At the PET-OMat-S (machine-learned potential) level, monoclinic Cd6 S1 Se1 Te4 in Cm shows a G_VRH of 13.99 GPa, a Young's modulus E in the Hill approximation of 37.38 GPa, a frequency of the highest optical mode at Γ in the computed cell of 234.1 cm^-1, a Cd₃STe₂–Cd₃SeTe₂ mixing energy (Cm endmembers as reference) of 0.135 meV atom⁻¹, a Poisson's ratio (Voigt–Reuss–Hill average) of 0.336 and a polycrystalline longitudinal elastic wave velocity v_l of 3.249 km/s. According to PBE0@PBE, the (010) surface of HfSnS4 in Pc (12.6 Å film) has a conduction band minimum below the vacuum level of 4.91 eV. At the GGA-PBE level, a (110) surface slab of Co1 Fe1 (about 10 Å thick, with Al for the outermost Fe) shows a net magnetic moment μ of 1.43 μ_B/atom. In experiments on undoped SnS2 (hexagonal, P-3m1), the band gap is 2.3 eV. At the PBE+D3(BJ) level, a neutral Sn interstitial in 2H-SnS2 in P-3m1 (27-atom cell) (remark: doubtful) shows a calculated largest eigenvalue gap in the neighborhood of the Fermi level of 0.236 eV. At the GGA-PBE level, the (010) surface of Mg3CdO4 in C2/m (6.2 Å film) shows an ionisation energy of 4.71 eV. According to LDA, the neutral palladium vacancy (VPd) (12-fold site) in monoclinic Ni3 Pd2 Pt3 Si4 in Pm (24-atom cell, from the pure elements) (remark: doubtful: it includes the strain energy of another functional's geometry) has a defect formation energy of 2.08 eV. At the GGA-PBE level, the (010) surface of CoAgCu in P21/m (6.7 Å film) shows an average DOS within approximately ±0.2 eV of the Fermi level of 0.829 states/eV per atom, a spin polarization P close to the Fermi level of -66.59 % and a max. atomic spin moment m_s of 1.890 Bohr magnetons. According to AM05, an aluminum dopant on a silicon site (AlSi) in tetragonal As1 Si1 Ta1 in P4/nmm (1 in 8) (remark: doubtful: it includes the strain energy of another functional's geometry) has a ΔE_sub of 0.67 eV. At the vdW-DF-cx level, an indium dopant on a zinc site (InZn) (site 1 of 3) in orthorhombic Cd1 O6 Zn5 in Pmm2 (1 in 10) (remark: doubtful: it includes the strain energy of another functional's geometry) shows a ΔE_sub of 0.63 eV. At the GGA-PBEsol level, a carbon dopant on a nitrogen site (CN) (site 3 of 8) in monoclinic ordered Ge₁.₅Si₁.₅N₄ in Pm (1 in 16) shows an a of 7.857 Å, a b-axis lattice constant of 3.014 Å, a c of 7.852 Å, a ⟨d_NN⟩ (dopant site, 3-fold coordination) of 1.834 Å and a relative change in volume per atom of 1.337 %. According to PW91, a (0001)-oriented hexagonal Mo3 Na1 Se3 surface in P6₃/m (8.9 Å film) has a conduction band minimum below the vacuum level of 4.25 eV. At the GGA-PBEsol level, a (001) film of Fe (about 10 Å thick, with Mn for the outermost Fe) shows a calculated band gap of 0.00 eV.